Calculated properties

GGA-PBEsol run on Ba3Mg5Ge4 (P-43m) finished: highest zone-centre vibration of the computed cell = 219.7 cm⁻¹